First-principles data

With optB88-vdW//rev-vdW-DF2, we obtain for chd adsorbed on Ru(0001) precovered with 11.8 F per nm² (1.02 nm² cell, chd: 1,3-cyclohexadiene) (remark: the same calculation in rev-vdW-DF2 missed its lab check on clean surfaces; includes a transfer of charge that depends on the cell, and is probably overstated) an adsorption energy E$_{ads}$ (negative = bound) of -1.37 eV. Calculations on Co(acac)2 adsorbed on Si-terminated CoSi2(111) precovered with 5.4 Cl per nm² (1.49 nm² cell, acac: acetylacetonate) with optB88-vdW//rev-vdW-DF2 (remark: the same calculation in rev-vdW-DF2 missed its lab check on clean surfaces) yield an adsorption energy E$_{ads}$ (negative = bound) of -2.87 eV.